Computed values

β-Si3N4, vacancy–oxygen complex (V_N–O_N), charge +1, spin 1/2, on the N site with 3 Si at a mean 1.73 Å and the N site with 3 Si at a mean 1.74 Å, about Cs symmetry, nucleus: N with 3 Si at 1.72 to 1.74 Å, 3.52 Å from the atom with the most spin, mean of 2 alike | r²SCAN on HSE06 geometries (remark: this charge is never the stable one) | quadrupolar coupling constant C_Q for nitrogen-14 -2.24 MHz | net spin within the atom's Voronoi cell 0.039 electrons